DFT results

[r²SCAN] Sc3Ni2In (P4/mmm): bulk modulus = 96 GPa
[r²SCAN] HfCoRhGa (F-43m): bulk modulus = 185 GPa
[r2SCAN+rVV10] La5RuTe4 (I4/m): bulk modulus = 53 GPa
[r²SCAN] Ag2MgSiS4 (I-42m): bulk modulus = 64 GPa
[r²SCAN] Pb4Os6O19 (I23): bulk modulus = 133 GPa
[r²SCAN] TmNiSb (F-43m): bulk modulus = 104 GPa
[r²SCAN] Ni5Cu3Zn3 (P1): bulk modulus = 174 GPa
[r²SCAN] BaCa2LaRu (P4/mmm): bulk modulus = 29 GPa
[r2SCAN+rVV10] As2Se2S (C2/m): bulk modulus = 25 GPa
[r²SCAN] HfSe (P-6m2): bulk modulus = 136 GPa
[r²SCAN] TbRhSi3 (I4mm): bulk modulus = 131 GPa
[r²SCAN] Rh2IrSn4 (C2/m): bulk modulus = 99 GPa